- KLiSr2Cl6 (space group R3, no. 146): r2SCAN+rVV10 shifted to the HSE06 gap photon energy at which the direct absorption coefficient reaches 1 μm⁻¹ 6.84 eV, theoretical excess of the optical onset over the energy gap 0.04 eV, photon energy at which the direct absorption coefficient reaches 10 μm⁻¹ 7.54 eV, coefficient of direct absorption for 589 nm light 0.00 per μm, ideal PCE at 0.5 μm absorber thickness (direct transitions only) 0.0 %
- Na4MoO2N2 (space group P-1): r2SCAN shifted to the HSE06 gap photon energy at which the direct absorption coefficient reaches 1 μm⁻¹ 3.67 eV, theoretical excess of the optical onset over the energy gap 0.18 eV, photon energy at which the direct absorption coefficient reaches 10 μm⁻¹ 4.05 eV, coefficient of direct absorption for 589 nm light 0.00 per μm, ideal PCE at 0.5 μm absorber thickness (direct transitions only) 0.7 %
- delafossite YCuO2 (space group R-3m): r2SCAN shifted to the HSE06 gap photon energy at which the direct absorption coefficient reaches 1 μm⁻¹ 4.01 eV, theoretical excess of the optical onset over the energy gap 0.10 eV, photon energy at which the direct absorption coefficient reaches 10 μm⁻¹ 4.09 eV, coefficient of direct absorption for 589 nm light 0.00 per μm, ideal PCE at 0.5 μm absorber thickness (direct transitions only) 0.0 %
- whewellite (CaC2O4·H2O): r2SCAN+rVV10 shifted to the HSE06 gap photon energy at which the direct absorption coefficient reaches 1 μm⁻¹ 5.34 eV, theoretical excess of the optical onset over the energy gap 0.02 eV, photon energy at which the direct absorption coefficient reaches 10 μm⁻¹ 6.46 eV, coefficient of direct absorption for 589 nm light 0.00 per μm, ideal PCE at 0.5 μm absorber thickness (direct transitions only) 0.0 %
- KBi(IO3)3(OH) (space group P-1, no. 2): r2SCAN shifted to the HSE06 gap + spin-orbit coupling photon energy at which the direct absorption coefficient reaches 1 μm⁻¹ 4.11 eV, theoretical excess of the optical onset over the energy gap 0.04 eV, photon energy at which the direct absorption coefficient reaches 10 μm⁻¹ 4.19 eV, coefficient of direct absorption for 589 nm light 0.00 per μm, ideal PCE at 0.5 μm absorber thickness (direct transitions only) 0.0 %
- Bi2GeO5 (space group Pnma, no. 62): r2SCAN shifted to the HSE06 gap photon energy at which the direct absorption coefficient reaches 1 μm⁻¹ 4.29 eV, theoretical excess of the optical onset over the energy gap 0.67 eV, photon energy at which the direct absorption coefficient reaches 10 μm⁻¹ 4.79 eV, coefficient of direct absorption for 589 nm light 0.00 per μm, ideal PCE at 0.5 μm absorber thickness (direct transitions only) 0.0 %
- C9H13AgBr2N4S (space group P-1, no. 2): r2SCAN+rVV10 shifted to the HSE06 gap photon energy at which the direct absorption coefficient reaches 1 μm⁻¹ 4.17 eV, theoretical excess of the optical onset over the energy gap 0.04 eV, photon energy at which the direct absorption coefficient reaches 10 μm⁻¹ 4.29 eV, coefficient of direct absorption for 589 nm light 0.00 per μm, ideal PCE at 0.5 μm absorber thickness (direct transitions only) 0.0 %
- scheelite-type calcium molybdenum oxide: r2SCAN shifted to the HSE06 gap photon energy at which the direct absorption coefficient reaches 1 μm⁻¹ 5.13 eV, theoretical excess of the optical onset over the energy gap 0.25 eV, photon energy at which the direct absorption coefficient reaches 10 μm⁻¹ 5.40 eV, coefficient of direct absorption for 589 nm light 0.00 per μm, ideal PCE at 0.5 μm absorber thickness (direct transitions only) 0.0 %
- Zn2CoWO6 (space group R3, no. 146): r2SCAN+U shifted to the HSE06 gap photon energy at which the direct absorption coefficient reaches 1 μm⁻¹ 3.49 eV, theoretical excess of the optical onset over the energy gap 0.15 eV, photon energy at which the direct absorption coefficient reaches 10 μm⁻¹ 3.80 eV, coefficient of direct absorption for 589 nm light 0.00 per μm, ideal PCE at 0.5 μm absorber thickness (direct transitions only) 1.4 %
- Na6Mn2V4O15 (space group P2/c): r2SCAN+U shifted to the HSE06 gap photon energy at which the direct absorption coefficient reaches 1 μm⁻¹ 3.10 eV, theoretical excess of the optical onset over the energy gap 0.01 eV, photon energy at which the direct absorption coefficient reaches 10 μm⁻¹ 4.10 eV, coefficient of direct absorption for 589 nm light 0.00 per μm, ideal PCE at 0.5 μm absorber thickness (direct transitions only) 3.3 %
- La3Ga5SnO14 (space group P321, no. 150): r2SCAN shifted to the HSE06 gap photon energy at which the direct absorption coefficient reaches 1 μm⁻¹ 5.28 eV, theoretical excess of the optical onset over the energy gap 0.10 eV, photon energy at which the direct absorption coefficient reaches 10 μm⁻¹ 5.93 eV, coefficient of direct absorption for 589 nm light 0.00 per μm, ideal PCE at 0.5 μm absorber thickness (direct transitions only) 0.0 %
- C15H17FN2O5 (space group P21): r2SCAN+rVV10 shifted to the HSE06 gap photon energy at which the direct absorption coefficient reaches 1 μm⁻¹ 3.80 eV, theoretical excess of the optical onset over the energy gap 0.11 eV, photon energy at which the direct absorption coefficient reaches 10 μm⁻¹ 6.17 eV, coefficient of direct absorption for 589 nm light 0.00 per μm, ideal PCE at 0.5 μm absorber thickness (direct transitions only) 0.3 %
- Ba5SeS4 (space group Immm, no. 71): r2SCAN+rVV10 shifted to the HSE06 gap photon energy at which the direct absorption coefficient reaches 1 μm⁻¹ 3.12 eV, theoretical excess of the optical onset over the energy gap 0.12 eV, photon energy at which the direct absorption coefficient reaches 10 μm⁻¹ 3.45 eV, coefficient of direct absorption for 589 nm light 0.00 per μm, ideal PCE at 0.5 μm absorber thickness (direct transitions only) 3.3 %
- Cs3Cu2I5 (space group Pnma, no. 62): r2SCAN+rVV10 shifted to the HSE06 gap photon energy at which the direct absorption coefficient reaches 1 μm⁻¹ 4.04 eV, theoretical excess of the optical onset over the energy gap 0.19 eV, photon energy at which the direct absorption coefficient reaches 10 μm⁻¹ 4.69 eV, coefficient of direct absorption for 589 nm light 0.00 per μm, ideal PCE at 0.5 μm absorber thickness (direct transitions only) 0.0 %
- C6H8Cl2N4 (space group C2/c): r2SCAN+rVV10 shifted to the HSE06 gap photon energy at which the direct absorption coefficient reaches 1 μm⁻¹ 4.80 eV, theoretical excess of the optical onset over the energy gap 0.15 eV, photon energy at which the direct absorption coefficient reaches 10 μm⁻¹ 5.31 eV, coefficient of direct absorption for 589 nm light 0.00 per μm, ideal PCE at 0.5 μm absorber thickness (direct transitions only) 0.0 %
- C10H14Cl6N4Sn (space group P-1, no. 2): r2SCAN+rVV10 shifted to the HSE06 gap photon energy at which the direct absorption coefficient reaches 1 μm⁻¹ 4.48 eV, theoretical excess of the optical onset over the energy gap 1.00 eV, photon energy at which the direct absorption coefficient reaches 10 μm⁻¹ 4.73 eV, coefficient of direct absorption for 589 nm light 0.00 per μm, ideal PCE at 0.5 μm absorber thickness (direct transitions only) 0.3 %
- Y2O2(SO4) (yttrium oxysulphate) (space group I-42m, no. 121): r2SCAN shifted to the HSE06 gap photon energy at which the direct absorption coefficient reaches 1 μm⁻¹ 7.22 eV, theoretical excess of the optical onset over the energy gap 0.18 eV, photon energy at which the direct absorption coefficient reaches 10 μm⁻¹ 7.39 eV, coefficient of direct absorption for 589 nm light 0.00 per μm, ideal PCE at 0.5 μm absorber thickness (direct transitions only) 0.0 %
- RbY(SO4)2 (space group P-3, no. 147): r2SCAN shifted to the HSE06 gap photon energy at which the direct absorption coefficient reaches 1 μm⁻¹ 7.68 eV, theoretical excess of the optical onset over the energy gap 0.05 eV, photon energy at which the direct absorption coefficient reaches 10 μm⁻¹ 7.76 eV, coefficient of direct absorption for 589 nm light 0.00 per μm, ideal PCE at 0.5 μm absorber thickness (direct transitions only) 0.0 %
- CuGaF6 (space group C2/m): r2SCAN+rVV10 shifted to the HSE06 gap photon energy at which the direct absorption coefficient reaches 1 μm⁻¹ 4.00 eV, theoretical excess of the optical onset over the energy gap 0.10 eV, photon energy at which the direct absorption coefficient reaches 10 μm⁻¹ 4.06 eV, coefficient of direct absorption for 589 nm light 0.00 per μm, ideal PCE at 0.5 μm absorber thickness (direct transitions only) 0.0 %
- C7H7N5S (space group C2/c, no. 15): r2SCAN+rVV10 shifted to the HSE06 gap photon energy at which the direct absorption coefficient reaches 1 μm⁻¹ 3.20 eV, theoretical excess of the optical onset over the energy gap 0.01 eV, photon energy at which the direct absorption coefficient reaches 10 μm⁻¹ 3.31 eV, coefficient of direct absorption for 589 nm light 0.00 per μm, ideal PCE at 0.5 μm absorber thickness (direct transitions only) 2.8 %
- KNaLiPS4 (space group I-4, no. 82): r2SCAN shifted to the HSE06 gap photon energy at which the direct absorption coefficient reaches 1 μm⁻¹ 4.28 eV, theoretical excess of the optical onset over the energy gap 0.48 eV, photon energy at which the direct absorption coefficient reaches 10 μm⁻¹ 5.40 eV, coefficient of direct absorption for 589 nm light 0.00 per μm, ideal PCE at 0.5 μm absorber thickness (direct transitions only) 0.0 %
- Cs2SrI2Cl2 (space group I4/mmm): r2SCAN shifted to the HSE06 gap + spin-orbit coupling photon energy at which the direct absorption coefficient reaches 1 μm⁻¹ 5.05 eV, theoretical excess of the optical onset over the energy gap 0.09 eV, photon energy at which the direct absorption coefficient reaches 10 μm⁻¹ 5.64 eV, coefficient of direct absorption for 589 nm light 0.00 per μm, ideal PCE at 0.5 μm absorber thickness (direct transitions only) 0.0 %
- Sr2NpZrO6 (space group C2/m): r2SCAN shifted to the HSE06 gap photon energy at which the direct absorption coefficient reaches 1 μm⁻¹ 3.99 eV, theoretical excess of the optical onset over the energy gap 0.23 eV, photon energy at which the direct absorption coefficient reaches 10 μm⁻¹ 4.81 eV, coefficient of direct absorption for 589 nm light 0.00 per μm, ideal PCE at 0.5 μm absorber thickness (direct transitions only) 0.1 %
- NaPuSn2Br8 (space group P-1, no. 2): r2SCAN+rVV10 shifted to the HSE06 gap photon energy at which the direct absorption coefficient reaches 1 μm⁻¹ 3.09 eV, theoretical excess of the optical onset over the energy gap 0.35 eV, photon energy at which the direct absorption coefficient reaches 10 μm⁻¹ 4.97 eV, coefficient of direct absorption for 589 nm light 0.00 per μm, ideal PCE at 0.5 μm absorber thickness (direct transitions only) 2.4 %
- TbWN3 (space group P21/m, no. 11): r2SCAN shifted to the HSE06 gap (remark: 4f levels left out) photon energy at which the direct absorption coefficient reaches 1 μm⁻¹ 2.90 eV, theoretical excess of the optical onset over the energy gap 0.13 eV, photon energy at which the direct absorption coefficient reaches 10 μm⁻¹ 3.24 eV, coefficient of direct absorption for 589 nm light 0.00 per μm, ideal PCE at 0.5 μm absorber thickness (direct transitions only) 5.4 %
- Cs5BrF4 (space group C2/m, no. 12): r2SCAN+rVV10 shifted to the HSE06 gap photon energy at which the direct absorption coefficient reaches 1 μm⁻¹ 6.24 eV, theoretical excess of the optical onset over the energy gap 0.44 eV, photon energy at which the direct absorption coefficient reaches 10 μm⁻¹ 7.03 eV, coefficient of direct absorption for 589 nm light 0.00 per μm, ideal PCE at 0.5 μm absorber thickness (direct transitions only) 0.0 %
- Ca4ZrTi3Si4O20 (space group P-1, no. 2): r2SCAN shifted to the HSE06 gap photon energy at which the direct absorption coefficient reaches 1 μm⁻¹ 4.75 eV, theoretical excess of the optical onset over the energy gap 0.09 eV, photon energy at which the direct absorption coefficient reaches 10 μm⁻¹ 4.94 eV, coefficient of direct absorption for 589 nm light 0.00 per μm, ideal PCE at 0.5 μm absorber thickness (direct transitions only) 0.0 %
- Rb2TlZn2F7 (space group I4/mmm, no. 139): r2SCAN shifted to the HSE06 gap photon energy at which the direct absorption coefficient reaches 1 μm⁻¹ 5.84 eV, theoretical excess of the optical onset over the energy gap 0.37 eV, photon energy at which the direct absorption coefficient reaches 10 μm⁻¹ 5.86 eV, coefficient of direct absorption for 589 nm light 0.00 per μm, ideal PCE at 0.5 μm absorber thickness (direct transitions only) 0.0 %
- Li2MgN2H2 (space group Pbcn, no. 60): r2SCAN shifted to the HSE06 gap photon energy at which the direct absorption coefficient reaches 1 μm⁻¹ 3.82 eV, theoretical excess of the optical onset over the energy gap 0.04 eV, photon energy at which the direct absorption coefficient reaches 10 μm⁻¹ 4.81 eV, coefficient of direct absorption for 589 nm light 0.00 per μm, ideal PCE at 0.5 μm absorber thickness (direct transitions only) 0.2 %
- C4H3N3O4 (space group P21/c, no. 14): r2SCAN+rVV10 shifted to the HSE06 gap photon energy at which the direct absorption coefficient reaches 1 μm⁻¹ 3.93 eV, theoretical excess of the optical onset over the energy gap 0.12 eV, photon energy at which the direct absorption coefficient reaches 10 μm⁻¹ 3.94 eV, coefficient of direct absorption for 589 nm light 0.00 per μm, ideal PCE at 0.5 μm absorber thickness (direct transitions only) 0.1 %
- Cs2NaTlI4 (space group P2/m, no. 10): r2SCAN shifted to the HSE06 gap + spin-orbit coupling photon energy at which the direct absorption coefficient reaches 1 μm⁻¹ 3.81 eV, theoretical excess of the optical onset over the energy gap 0.14 eV, photon energy at which the direct absorption coefficient reaches 10 μm⁻¹ 4.05 eV, coefficient of direct absorption for 589 nm light 0.00 per μm, ideal PCE at 0.5 μm absorber thickness (direct transitions only) 0.2 %
- Cs3LaBi2O6 (space group P-3m1, no. 164): r2SCAN+rVV10 shifted to the HSE06 gap photon energy at which the direct absorption coefficient reaches 1 μm⁻¹ 4.07 eV, theoretical excess of the optical onset over the energy gap 0.05 eV, photon energy at which the direct absorption coefficient reaches 10 μm⁻¹ 4.15 eV, coefficient of direct absorption for 589 nm light 0.00 per μm, ideal PCE at 0.5 μm absorber thickness (direct transitions only) 0.0 %